DFT results

Within DFT (PBEsol), Bi2Ca5O2 (No. 123) is found to have an elastic stiffness constant C33 of 105.0 GPa, an elastic stiffness constant C44 of 34.84 GPa, a largest normal-mode wavenumber at the simulation cell's Brillouin-zone center of 423.7 cm^-1, an isotropic Poisson ratio (VRH) of 0.240, a v_L (polycrystal) of 4.436 km s⁻¹ and a polycrystalline transverse sound velocity of 2.596 km s⁻¹. MgSnP2 (I-42d) was studied in r²SCAN+D3(BJ)-ATM, where its low-frequency dielectric constant equals 10.5. GaIrMgSr (No. 160) (same cell size and shape as SrMgNiGa) was studied in DFT (r2SCAN), where its product of resistivity and electron mean free path along the c direction equals 63.96 10⁻¹⁶ Ω m². Al2PtNi (No. 123) ([001] axis strained uniaxially by +0.8%) was studied in hybrid DFT (HSE06), where its lowest optical phonon frequency at Γ (imaginary shown as negative) equals 90.44 cm^-1. Within DFT (PBEsol), NbCsO3 (No. 99) (remark: doubtful) is found to have a conduction-band effective mass of 0.48 m₀. Within DSH, PbCs2Sb2 (No. 72) is found to have a calculated band-gap energy of 1.19 eV. TaBi2NaO6 (No. 146) was studied in r²SCAN+D3(BJ)-ATM (remark: doubtful: it includes the strain energy of another functional's geometry), where its ΔH_f equals -2.07 eV per atom. AuSbS (No. 31) was studied in DFT (PBEsol), where its ΔH_f equals -0.11 eV per atom. Ru6NbTa3La2 (No. 107) was studied in DFT (r2SCAN), where its atomic volume equals 18.1 Å³ per atom. Within DFT (r2SCAN), Y2O3 (No. 60) (10 GPa) is found to have a lattice parameter a of 8.152 Å, a unit-cell parameter b of 5.662 Å, a c-axis lattice parameter of 5.772 Å, a theoretical density of 5.630 g/cm3, an average nearest-neighbor distance of 2.199 Å and a minimum first-shell distance around Y of 2.197 Å. Experiment gives Y2O3 (cubic, Mn2O3 type, Ia-3) at ambient pressure a density of 5.01 g/cm³ (X-ray cell dimensions). Within MACE-MPA-0 (machine-learned potential), As2O2Se (No. 139) (remark: without LO-TO splitting) is found to have a top zone-centre optical mode of 472 cm^-1. Mo3Nb5 (No. 123) (under biaxial strain of +1% in the (100) plane) was studied in DFT (r2SCAN), where its electronic density of states near the Fermi level (within about 0.2 eV) equals 0.797 states/eV per atom, its strain energy equals 4.500 meV/atom and its mean in-plane normal stress in the tension-positive convention equals 3.921 GPa. Ru3Nb2Ti (No. 123) was studied in DFT (r2SCAN), where its lattice parameter a equals 3.060 Å, its c-axis lattice parameter equals 9.801 Å, its theoretical density equals 9.715 g/cm3, its average nearest-neighbor distance equals 2.694 Å and its avg. distance from Ru to its 14 NNs equals 2.891 Å. Mg2TeSe (P-4m2) was studied in DFT (LDA), where its enthalpy of mixing ΔH_mix from the F-43m end members MgTe and MgSe equals 17.80 meV/atom. Within DFT (PBEsol), AlCsO2 (No. 141) is found to have a ΔH_f of -2.58 eV per atom. WNbGe2Si2 (No. 99) was studied in DFT (PBEsol), where its ρ_0λ within the basal plane equals 16.23 10⁻¹⁶ Ω m², its product of resistivity and electron mean free path along the c direction equals 64.03 10⁻¹⁶ Ω m², its isotropic Poisson ratio (VRH) equals 0.182, its v_L (polycrystal) equals 6.566 km s⁻¹, its polycrystalline transverse sound velocity equals 4.095 km s⁻¹ and its Debye temperature (elastic) equals 549.1 K. Al2GaN3 (No. 119) (under biaxial strain of -2% in the (001) plane) was studied in DFT (PBEsol), where its strain energy equals 7.682 meV/atom and its mean in-plane normal stress in the tension-positive convention equals -5.785 GPa. Ga2AgTi3 (No. 123) was studied in hybrid DFT (HSE06), where its ΔH_f equals -0.31 eV per atom. SnIn2Au2Sb (No. 115) was studied in MACE-MPA-0 (machine-learned potential), where its ΔH_f equals -0.16 eV per atom. Within GW (G0W0@r²SCAN), LaLi2AgP2 (No. 164) ([0001] axis strained uniaxially by +1.5%) is found to have a calculated band-gap energy of 0.63 eV. Within DFT (PBEsol), In6ZrMg (No. 123) is found to have a bulk elastic modulus of 63 GPa. Pb2ZnMgBr8 (No. 12) ([010] axis strained uniaxially by -3%) was studied in r²SCAN+D3(BJ) (remark: without LO-TO splitting), where its top zone-centre optical mode equals 235 cm^-1. Within rVV10, TiZr3S8 (No. 166) (4 GPa) is found to have an atomic volume of 20.9 Å³ per atom. Within DFT (PBEsol), Cu3Mo (No. 221) (remark: not the ground state) is found to have an atomic volume of 12.7 Å³ per atom.